First-principles data

According to DFT-PBEsol, Nb3CN2 (P-3m1) has an enthalpy of formation of -1.03 eV per atom.
At the DFT-r2SCAN level, CsRbPtCl3Br3 (R3m) shows an enthalpy of formation of -1.42 eV per atom.
At the DFT-PBEsol level, MnCrO4 (Cmmm) shows an enthalpy of formation of -1.88 eV per atom.
According to WC, WAlN2 (P63/mmc) (remark: doubtful: it includes the strain energy of another functional's geometry) has an enthalpy of formation of -0.89 eV per atom.
At the DFT (LDA) level, VAg4O4 (I-4) shows an enthalpy of formation of -1.13 eV per atom.
At the rev-vdW-DF2 level, Ru4WTaTi2 (P4/mmm) (remark: doubtful: it includes the strain energy of another functional's geometry) shows an enthalpy of formation of -0.35 eV per atom.
According to PET-MAD-S 1.6 (machine-learned potential), ZnTiCl6 (R-3) has an enthalpy of formation of -1.56 eV per atom.
At the LAK level, CoPd (P-6m2) (remark: doubtful: it includes the strain energy of another functional's geometry) shows an enthalpy of formation of 0.16 eV per atom.
According to DFT-r2SCAN, InAgAu (R3m) has an enthalpy of formation of -0.02 eV per atom.
According to RPBE, SnSi2CGe2 (I-4m2) has an enthalpy of formation of 0.47 eV per atom.
At the DFT-r2SCAN level, Ta3W4 (I4mm) (remark: doubtful: it includes the strain energy of another functional's geometry) shows an enthalpy of formation of 0.30 eV per atom.
According to DFT-PBEsol, Al2In (I4/mmm) has an enthalpy of formation of 0.11 eV per atom.
At the DFT-r2SCAN level, NiIrSi2 (Pmn21) shows an enthalpy of formation of -0.64 eV per atom.
At the SevenNet-l3i5 (machine-learned potential) level, Ba2SnTiO6 (Pmm2) shows an enthalpy of formation of -2.64 eV per atom.
At the SCAN level, Si6Ge5Sn (P3m1) (remark: doubtful: it includes the strain energy of another functional's geometry) shows an enthalpy of formation of 0.07 eV per atom.
At the DFT-r2SCAN level, TaNb3C3 (R3m) shows an enthalpy of formation of -0.67 eV per atom.